Simulation summary

With r2SCAN+rVV10 with HSE06 band edges, we obtain for the point defect Sc_Mo in 2H-molybdenum ditelluride (remark: a charge may not be stable; this method missed its lab check) a lowest value of q among the stable charge states of -3 e.